crystal  space group  case  functional  remark  result
bare β-Ga2O3(010)  -  ordered monolayer of the carboxylic acid C19H38O2 (R-COOH → RCOO* + H*, R = octadecyl, H* on a surface anion), 4.37 molecules/nm², 3 per cell  optB88-vdW on rev-vdW-DF2 geometries  not checked against measurements; the uncoated surface has a lower, rebuilt form  SAM formation energy per molecule vs the unfunctionalized surface and gas-phase precursor (negative if exothermic) -4.52 eV
fluorine interfacial diffusion at the coincidence-lattice interface of Rh(111) against N-terminated WC-type TaN(0001)  -  domain-matched at 16:13 surface unit cells, 13.9° twist, TaN carrying strains of 1.5% and 1.5%  DFT-r2SCAN  this method missed its lab check; an idealized interface  F_Rh–V_Rh pair migration barrier along [-101] 1.98 eV; F_Rh–V_Rh pair migration barrier along [1-21] 1.98 eV
gas-phase dissociative ionization e⁻ + TeH(OtBu) → TeH + OtBu⁺ (rearranged) + 2 e⁻  -  -  r2SCAN-D4//ωB97X-D3(BJ)  not checked against measurements  thermodynamic threshold energy at 0 K 7.85 eV
2H-MoTe2 (P63/mmc) with Se on 6.25% of the Te sites (1.6×10²¹ cm⁻³)  -  bulk layered crystal, periodic array of neutral dopants, at the undoped r2SCAN+rVV10 lattice, site symmetry 3m  r2SCAN+rVV10  not checked against measurements  average distance from Se to its nearest neighbors 2.554 angstrom; off-site displacement of the selenium atom 0.19 angstrom; mean NN distance dNN of the replaced atom (undoped host) 2.722 angstrom
dissociation of adsorbed PtF4 into adsorbed PtF3 and F on Pt(111)  -  -  RPBE//rev-vdW-DF2  this method puts whole depositions too far uphill  reaction energy with each species adsorbed separately -0.09 eV
Y diffusion along the coincident-site Rh(111)/Al2O3(0001) heterointerface (Al-terminated α-Al2O3)  -  domain-matched at 3:1 surface unit cells, 30° twist, Al2O3 carrying strains of -2.2% and -2.2%  DFT-PBEsol  the same calculation in r2SCAN missed its lab check; an idealized interface; the cell's two interfaces act on each other across the thin layer  ΔE_seg (reference: most stable solute site in bulk Rh, negative = segregation favored) -1.94 eV
low-density non-crystalline InGaZnO4 (mass density 4.75 g/cm³)  -  In atom (bonded to 5 O; 3.76 Å from the defect) at two interstitial H from a split H2 (charge 0; as one H on metal and a hydroxyl; the metals nearest to either H are Zn at 1.9 Å, In at 1.9 Å, Ga at 2.4 Å, In at 2.5 Å and Zn at 3.2 Å)  LAK on r2SCAN geometries  such values missed their lab check, which had only other elements; a learned potential made the glass  ¹¹⁵In nuclear quadrupole coupling constant (C_Q) -174 MHz
monoclinic HfO2  P21/c, monoclinic  defect pair of interstitial Cu and La on the Hf site, charge -1, spin 1/2, about C1 symmetry, nucleus: Cu with 3 O at 1.94 to 2.23 Å and 4 Hf at 2.59 to 2.77 Å, part of the defect and with the most spin  DFT-HSE06  this charge is never the stable one  Voronoi spin population of the atom 0.268 electrons; net s-electron spin within the atom's projector augmented-wave sphere 0.069 electrons; Np↑ − Np↓ in the atom's PAW sphere 0.030 electrons; d-orbital spin population in the atom's PAW sphere 0.031 electrons
rhombohedral LaAlO3  -  interstitial vanadium diffusion, path: the lowest for long-range travel along one line, charge +2  DFT-r2SCAN  rough, as the host's stress is far from linear; a rival form or path lies close; the supercell may bias an open shell's anisotropy; not checked against measurements  migration barrier at a hydrostatic volumetric strain of -1.5% 0.979 eV; migration barrier at a hydrostatic volumetric strain of +1.5% 0.894 eV; hopping barrier for (001) biaxial strain of +2% 0.617 eV
Ni2Si  Pnma  interstitial Br, most stable site, Br taken from HBr with release of H2  PBEsol on rescaled r2SCAN geometries  not checked against measurements; the whole cell distorts with the interstitial, so it may depend much on the cell's size; the small cell strains the interstitial, raising its energy  solution energy without ZPE correction 7.63 eV; solution energy including r2SCAN zero-point energy 7.63 eV
HfZrO4  Pc, monoclinic  defect pair of interstitial H and Y on the Zr site, N↑ − N↓ equivalent to 0 μB at q = 0 and 1 μB at q = -1  DFT-HSE06  one charge is never the lowest (negative U); the host also self-traps holes; such values missed their lab check  emission FWHM at 0 K for hole capture in charge state -1 0.63 eV
InMe3 adsorbed on InP(100)-(2×2), ending in P dimers with one H each  -  coverage 0.72 per nm², reacted: split into InC2H6 (on P) and CH3 (on P), 1 In-C bond opened  ωB97M-V//r2SCAN+rVV10  not checked against measurements; other products may be lower  reactive adsorption energy relative to the gas-phase molecule (negative = exothermic) -2.31 eV
polar orthorhombic (Pca21) ZrO2 with Mg on 6.25% of the cation sites and compensating vacancies on 3.12% of the O sites  -  (001) film at +2% biaxial strain, one quasi-random Zr30Mg2O62 cell, uniform polarization reversal with the polar and spacer layers swapping roles  DFT-PBEsol  not checked against measurements  energy barrier for polarization reversal 21.7 meV per formula unit; energy of the switched state relative to the initial state, with the dopant sites unchanged 16.1 meV per formula unit; Ps = ΔP/2 along the c axis 38.1 μC cm⁻²
reaction Ir(C2H4)2Cp(g) + 9/4 H2O(g) → Ir(s) + 7/8 CpH(g) + 7/4 C2H4(g) + 9/8 CO2(g) + 21/8 H2(g)  -  -  r2SCAN+rVV10//rev-vdW-DF2  this method missed its lab check, putting depositions too far uphill  reaction energy (electronic) 1.17 eV; reaction Gibbs energy at 200 °C with all gaseous species at partial pressures of 1 bar -1.37 eV; reaction Gibbs energy at 300 °C with all gaseous species at partial pressures of 1 bar -1.79 eV; reaction Gibbs energy at 400 °C with all gaseous species at partial pressures of 1 bar -2.20 eV
gaseous ZnCl(dmae)  -  name: chloro(2-dimethylaminoethoxo)zinc  G0W0@ωB97X-D3(BJ)//ωB97X-D3(BJ)  -  ionization energy of occupied level 1, counted from the highest, degenerate levels grouped 9.5 eV
gas-phase dissociative ionization e⁻ + NbCl5(SMe2) → NbCl4(SMe2)⁺ + Cl + 2 e⁻  -  -  r2SCAN-D4//ωB97X-D3(BJ)  not checked against measurements  thermodynamic threshold energy at 0 K 10.11 eV
substitutional I on the Si site 0.5 Å below the Si/Ti-terminated C54-TiSi2(131) surface  -  off-site relaxation of I, indices for a cell with a < b < c  rev-vdW-DF2  metastable, as the impurity lies lower away from the site  vertical position of I above the clean surface's outermost atoms 1.53 angstrom; shift of I from its lattice site 2.27 angstrom; closest iodine–titanium contact distance 2.92 angstrom; closest iodine–silicon contact distance 2.97 angstrom; net charge on iodine (Bader partitioning) -0.49 e; maximum relaxation distance of any host atom 1.13 angstrom
a Si dangling bond (backed by three O) with added F near the interface of SiO2 on Si0.5Ge0.5(001) strained to Si  -  3.2 Å into the amorphous SiO2 from interface 2  DFT-HSE06  one site in one model; shallow levels aren't counted; a lower structure may be missing  stable charge state q for EF anywhere in the Si0.5Ge0.5 band gap 0.00 e
bilayer of H-WSTe (Te-W-S from the bottom) on H-WSTe (S-W-Te from the bottom) with its upper layer shifted 1/6 of the cell's long diagonal from AbA AcA stacking  -  sites lettered from the bottom, anions in capitals, AbA BaB is at 1/3  r2SCAN+rVV10  not checked against measurements  relative stacking energy (AbA BaB set to zero) 51.62 meV per unit cell; vertical separation between the closest atomic planes of neighboring layers 3.992 angstrom
tetragonal GaAlSb2  P-4m2, tetragonal  interstitial Mn, alloy with an ordered atomic arrangement  r2SCAN+rVV10  -  net atomic charge of Mn from Bader analysis, defect charge state +2 0.85 e; net atomic charge of Mn from Bader analysis, defect charge state +1 0.66 e; net atomic charge of Mn from Bader analysis, defect charge state 0 0.54 e
silicon nitride wet-etch step in which H2O cleaves the Si-N bond of the model cluster Si(NH2)3-NH2 in aqueous solution  -  associative mechanism, in pure water, 2 extra water molecules treated explicitly  ωB97M-V/SMD//B3LYP-D4  this method missed its lab check; ωB97M-V's Si-N barriers are far below those from measured etch rates  largest free energy barrier at 25 °C measured from the reactants or any preceding minimum 79.9 kJ mol⁻¹; per-bond log10 TST rate (rate in s⁻¹) in water alone at T = 25 °C -1.2
reaction W(C6H6)2* + O* → W(C6H6)* + cyclo[CH(O)CHCHCHCHCH]* on W(110)  -  -  harmonic transition-state theory on rev-vdW-DF2  this method missed its lab check on barriers; only an estimate, as no saddle converged  log10 of the forward reaction rate per site in s⁻¹ at unit coverages and 200 °C -3.4; log10 of the forward reaction rate per site in s⁻¹ at unit coverages and 300 °C -0.6; log10 of the forward reaction rate per site in s⁻¹ at unit coverages and 400 °C 1.3
α-quartz SiO2(10-10) with 7.6 vicinal OH/nm²  -  C atom (in C2H6In; bonded to 3 H and In; one of 2 alike) of the adsorbed product of the step O-H* + InMe3 → O-InMe2* + CH4, surface concentration Γ = 0.76 nm⁻²  r2SCAN ΔSCF on r2SCAN+rVV10 geometries  not checked against measurements; the product may have lower forms  C 1s core-level shift (CLS) referenced to C with 3 H and one In as bonded neighbors in the free TMIn molecule 0.02 eV; initial-state part of the C 1s shift relative to C bonded to 3 H and In in gaseous InMe3 0.69 eV; final-state (screening) part of the C 1s shift relative to C bonded to 3 H and In in gaseous InMe3 -0.67 eV
(0001) surface of β-Si3N4 bearing 6.0 NH2 and 6.0 NH per square nanometer  -  those unreacted N-H bonds that were held in place (21 per cell) around the step N-H* + Si(nPr)(OMe)3 → N-Si(nPr)(OMe)2* + MeOH, cell covering 1.5 square nanometres  finite-field PBEsol  not checked against measurements; the product may have lower forms; each bond is taken as a local mode  total IR absorption intensity of these bonds' stretches in the step's product state (E-field along the surface normal) 214 km/mol